Calculated properties

Compound  Case  Theory  Remark  Log10 of the net rate per site in s⁻¹, ignoring competing reactions (250 °C)  Log10 of the net rate per site in s⁻¹, ignoring competing reactions (400 °C)  Log10 of the net rate per site in s⁻¹, ignoring competing reactions (550 °C)
amorphous SiO$_2$ with 4.1 OH/nm²  reaction O-H* + MoCl5 → O-MoCl4* + HCl at a full inhibitor layer of ethanol (bound by EtOH + OH* → C2H5O* + H2O; 3.4 per nm²), 1.45 nm² cell, gas at 10 Pa  transition-state theory on r²SCAN+rVV10  not checked against measurements; one patch of a glass that a learned potential made; other bonds change too; the slab has a lower form; with estimated vibrations  -12.4  -9.8  -8.1